With vdW-DF3-opt2, we obtain for cubic InAg2Sr [F-43m, cubic] a near-Fermi-level density of states (DOS, window half-width ≈ 0.2 eV) of 0.628 states/eV per atom.